Calculated properties

| compound | case | method | remark | result |
|---|---|---|---|---|
| Si(111), with one Cl on each top Si atom | etch step (*Si)SiCl3 → *SiCl + SiCl2(g) (SiCl2 leaving; once the site has reacted with 2 HCl), 1.15 nm² cell | rev-vdW-DF2//r2SCAN+rVV10 | r2SCAN+rVV10 missed its lab check on barriers; includes the strain of a crowded layer | activation energy barrier 0.28 eV |
| α-quartz SiO2(10-10) with 7.6 vicinal silanols per nm² | etch step (*O)3Si(OH) + HF(g) + NH3(g) → (*O)2SiF(OH) + *OH + NH3(g) (HF breaking the Si-O back bond, with NH3 as the proton's relay), 1.31 nm² surface cell | rev-vdW-DF2//r2SCAN+rVV10 | r2SCAN+rVV10 missed its lab check on barriers | reaction barrier measured from the adsorbed initial state 1.49 eV; relative TS energy (separated reactants = 0) 0.14 eV; E_a,rev (from adsorbed products) 0.11 eV |